DFT results

formula; space group; theory; enthalpy of formation [eV atom⁻¹]
Sr5In2Bi6; Pbam; r2SCAN+rVV10; -0.86
neodymium ultraphosphate; P21/c; r2SCAN; -2.53